DFT results

1. GaZn$_4$ [R$\bar{3}$m]: r²SCAN spectral width of the hyperbolic regime 0.00 eV, mean imaginary part of the interband dielectric function from 800 to 2500 nm 40
2. BeK$_2$Rb$_2$P$_2$ [R$\bar{3}$m]: r2SCAN+rVV10 shear modulus G 7.1 GPa, modulus of elasticity 19.1 GPa, Poisson's coefficient ν 0.33, calculated density 2.26 g/cm³, B 18.8 GPa, universal elastic anisotropy index 2.9
3. V$_8$N [P4$_2$/mnm]: r²SCAN E$_f$ -0.4 eV per atom
4. CoReO4 [Cmmm]: r2SCAN+U magnitude of e²qQ/h at the Re site 1475 MHz, highest ν$_{NQR}$(Re) 413 MHz